crystal & method & remark & hopping diffusion barrier in the easiest direction [eV] \\
\hline
Cu adatom on Cu(100), ε$_{biax}$ = +3% & r2SCAN+rVV10 in VASP & not checked against measurements & 0.686 \\